Calculated properties

formula; space group; theory; result
GeNTe; C2/m, monoclinic; r²SCAN+rVV10; "m_dh* 0.56 m_0; valence band effective density of states N_v at 300 K 1.1e+19 cm^-3; energy offset between the first and second valence bands 1.15 eV"
RhI2Br; C2/m, monoclinic; r²SCAN+rVV10; "m_dh* 3.4 m_0; valence band effective density of states N_v at 300 K 1.6e+20 cm^-3; energy offset between the first and second valence bands 0.15 eV"
DySBr; Pmmn, orthorhombic; r²SCAN+rVV10; "m_dh* 1.3 m_0; valence band effective density of states N_v at 300 K 3.5e+19 cm^-3; energy offset between the first and second valence bands 0.05 eV"
LiHBrCl; Cm; r²SCAN+rVV10; "m_dh* 2.4 m_0; valence band effective density of states N_v at 300 K 9.5e+19 cm^-3; energy offset between the first and second valence bands 0.00 eV"
Rh2SeSCl2; Cm, monoclinic; r²SCAN+rVV10; "m_dh* 2.8 m_0; valence band effective density of states N_v at 300 K 1.2e+20 cm^-3; energy offset between the first and second valence bands 0.34 eV"
SnFe2RbBr8; P1, triclinic; r²SCAN+U+rVV10; "m_dh* 4.5 m_0; valence band effective density of states N_v at 300 K 2.4e+20 cm^-3; ΔE to next VB (same spin) 0.33 eV"
TmO2H2Cl; P2_1/m, monoclinic; r²SCAN+rVV10; "m_dh* 2.1 m_0; valence band effective density of states N_v at 300 K 7.4e+19 cm^-3; energy offset between the first and second valence bands 0.16 eV"
magnesium hexafluoroarsenate; P-1, triclinic; r²SCAN+rVV10; "m_dh* 23 m_0; valence band effective density of states N_v at 300 K 2.8e+21 cm^-3; energy offset between the first and second valence bands 0.00 eV"
C6H4Cl2CuN2S; P2_1/m, monoclinic; r²SCAN+rVV10; "m_dh* 5.3 m_0; valence band effective density of states N_v at 300 K 3.1e+20 cm^-3; ΔE to next VB (same spin) 0.01 eV"
GaLaI4; C2/m, monoclinic; r²SCAN+rVV10; "m_dh* 0.74 m_0; valence band effective density of states N_v at 300 K 1.6e+19 cm^-3; energy offset between the first and second valence bands 1.14 eV"
Cd5SrCl12; C2/m, monoclinic; r²SCAN+rVV10; "m_dh* 17 m_0; valence band effective density of states N_v at 300 K 1.7e+21 cm^-3; energy offset between the first and second valence bands 0.00 eV"
In2PbBr2Cl2; C2/m, monoclinic; r²SCAN+rVV10; "m_dh* 2.1 m_0; valence band effective density of states N_v at 300 K 7.5e+19 cm^-3; energy offset between the first and second valence bands 0.83 eV"
ZrCu2Se3; P2_1/m, monoclinic; r²SCAN+rVV10; "m_dh* 2.4 m_0; valence band effective density of states N_v at 300 K 9.6e+19 cm^-3; energy offset between the first and second valence bands 0.41 eV"
C12H32Er2O22; P-1, triclinic; r²SCAN+rVV10; "m_dh* 7.7 m_0; valence band effective density of states N_v at 300 K 5.3e+20 cm^-3; energy offset between the first and second valence bands 0.01 eV"
ZrAgCl5; C2/c, monoclinic; r²SCAN+rVV10; "m_dh* 9.8 m_0; valence band effective density of states N_v at 300 K 7.7e+20 cm^-3; energy offset between the first and second valence bands 0.06 eV"
PdAs2F12; P-1, triclinic; r²SCAN+rVV10; "m_dh* 15 m_0; valence band effective density of states N_v at 300 K 1.5e+21 cm^-3; ΔE to next VB (same spin) 0.00 eV"
UO2I; Cmcm, orthorhombic; r²SCAN+rVV10; "m_dh* 4.7 m_0; valence band effective density of states N_v at 300 K 2.5e+20 cm^-3; ΔE to next VB (same spin) 0.00 eV"
NaH2AsO4·H2O; P2_1/m, monoclinic; r²SCAN+rVV10; "m_dh* 13 m_0; valence band effective density of states N_v at 300 K 1.2e+21 cm^-3; energy offset between the first and second valence bands 0.00 eV"
BiICl4; C2/c, monoclinic; r²SCAN+rVV10; "m_dh* 2.7 m_0; valence band effective density of states N_v at 300 K 1.1e+20 cm^-3; energy offset between the first and second valence bands 0.15 eV"
TaO2At; Cmcm; r²SCAN+rVV10; "m_dh* 1.2 m_0; valence band effective density of states N_v at 300 K 3.1e+19 cm^-3; energy offset between the first and second valence bands 0.05 eV"
Sm(NH2SO3)3·H2O; P-1, triclinic; r²SCAN+rVV10; "m_dh* 17 m_0; valence band effective density of states N_v at 300 K 1.8e+21 cm^-3; energy offset between the first and second valence bands 0.00 eV"
InGaS3; P1; r²SCAN+rVV10; "m_dh* 5.4 m_0; valence band effective density of states N_v at 300 K 3.1e+20 cm^-3; energy offset between the first and second valence bands 0.02 eV"
copper antimony ditelluride; Pnma, orthorhombic; r²SCAN+rVV10; "m_dh* 1.8 m_0; valence band effective density of states N_v at 300 K 6.2e+19 cm^-3; energy offset between the first and second valence bands 0.00 eV"
V4MgO8; Cm, monoclinic; HSE06; "m_dh* 7.5 m_0; valence band effective density of states N_v at 300 K 5.1e+20 cm^-3"